First-principles data

- NiZrHf2 [P4/mmm]: DFT (PBEsol) bulk modulus B0 127 GPa